DFT results

Hf1 S1 Se1 in P3m1, #156, two-dimensional crystal, 3-layer stack | PBE+D3(BJ) | electron affinity 5.09 eV
O4 Sn1 Ti1 in Pmmm, #47 | HSE06+D3(BJ) | calculated band gap 3.41 eV